DFT results

DFT-r2SCAN run on Ga₂CuAsS₂ (I-4m2), along: 0 0 1 finished: ideal tensile strength = 19.4 GPa, tensile strain at the peak stress = 32 %